We ran r2SCAN meta-GGA on brittle cleavage on a (100) plane containing an interstitial hydrogen layer in cubic molybdenum (Mo) (space group Im-3m, cubic) (Γ_H = 10.07 nm⁻² (1 per primitive 2D cell), cell charge q = 0, cleaved between atomic planes spaced by 1.58 Å) (remark: may depend on the slab's thickness; r2SCAN probably overstates the clean faces' magnetism) and found that its change in the relaxed work of separation per H atom (its segregation energy from the crystal to the new surface, negative if it embrittles) is -1.24 eV and its relative change in the relaxed work of separation (from the pure crystal's) is -28.6 %.

We ran r²SCAN+rVV10 on r²SCAN geometries on cleavage through a sheet of interstitial H in the (0001) plane of SiC (space group P63mc) (4H polytype, 24.4 H per nm² or 2 per primitive cell of the plane, neutral cell, cut between atomic planes 1.89 Å apart, with Si outermost on one side and C on the other) (remark: not checked against measurements; may depend on the slab's thickness; the guests by themselves already part the crystal) and found that its change in the relaxed work of separation per H atom (its segregation energy from the crystal to the new surface, negative if it embrittles) is -1.84 eV, its relative change in the relaxed work of separation (from the pure crystal's) is -96.7 % and its relaxed work of separation (both faces together) is 0.246 J/m².

We ran r2SCAN meta-GGA on brittle cleavage on a (111) plane containing an interstitial hydrogen layer in cubic elemental silicon (Si) (space group Fd-3m, cubic) (Γ_H = 7.8 nm⁻² (1 per primitive 2D cell), cell charge q = 0, cleaved between atomic planes spaced by 2.36 Å) (remark: not checked against measurements; the guests' form in the crystal is probably only metastable) and found that its change in the relaxed work of separation per H atom (its segregation energy from the crystal to the new surface, negative if it embrittles) is -2.45 eV, its relative change in the relaxed work of separation (from the pure crystal's) is -97.6 % and its relaxed work of separation (both faces together) is 0.076 J/m².

When brittle cleavage on a (0001) plane containing an interstitial hydrogen layer in hexagonal elemental ruthenium (Ru) (space group P63/mmc, hexagonal) (Γ_H = 31.58 nm⁻² (2 per primitive 2D cell), cell charge q = 0, cleaved between atomic planes spaced by 2.13 Å) is calculated with PBEsol on rescaled r²SCAN geometries, the change in the relaxed work of separation per H atom (its segregation energy from the crystal to the new surface, negative if it embrittles) is -0.91 eV and the relative change in the relaxed work of separation (from the pure crystal's) is -77.2 %.